First-principles data

AsFCl2 in Cm / PET-MAD-S 1.6+D3(BJ) (machine-learned potential) (remark: doubtful: it relaxed to a cell whose proportions differ from the given one's by over 8%) / formation energy -1.32 eV per atom
Mo$_{3}$Pt$_{4}$Co in Cmm2 / HSE06 / formation energy -0.05 eV per atom
BaSc4O7 in Pmmn / r2SCAN / formation energy -3.64 eV per atom
Pt$_{7}$Co$_{4}$ in P-1 / PET-OMat-S (machine-learned potential) / formation energy -0.06 eV per atom
MgHf$_{3}$Pt$_{2}$ in P4/mmm / LDA (remark: doubtful: it includes the strain energy of another functional's geometry) / formation energy -0.58 eV per atom
Ga$_{4}$BP$_{5}$ in R3m / PBEsol / formation energy -0.26 eV per atom
MgIn$_{2}$Se$_{2}$Te$_{2}$ in C2 / PET-MAD-S 1.6 (machine-learned potential) / formation energy -0.78 eV per atom
Au$_{5}$Ga$_{3}$ in P4/mmm / r2SCAN-L (remark: doubtful: it includes the strain energy of another functional's geometry) / formation energy -0.06 eV per atom
cubic double perovskite lead scandium niobate / r2SCAN / formation energy -2.54 eV per atom
Zr$_{2}$SnSSe$_{5}$ in Cm / LDA (remark: doubtful: it includes the strain energy of another functional's geometry) / formation energy -0.99 eV per atom
YPdAu$_{4}$ in Cmcm / PBEsol / formation energy -0.53 eV per atom
C7H9NO2Se in P1 / HSE06+D3(BJ) (remark: doubtful: it includes the strain energy of another functional's geometry) / formation energy -0.11 eV per atom
Zr3TiO8 in Cmmm / r2SCAN / formation energy -3.62 eV per atom
Ga$_{4}$Al$_{3}$P$_{4}$As$_{3}$ in Imm2 / r2SCAN+SOC / formation energy -0.58 eV per atom
Zr$_{2}$FeGaC in P4/mmm / PBEsol (remark: not the ground state) / formation energy -0.50 eV per atom
Mg$_{2}$B$_{3}$ in C2/m / HSE06 (remark: doubtful: the cell's symmetry or starting geometry may have kept it from a lower structure) / formation energy 0.65 eV per atom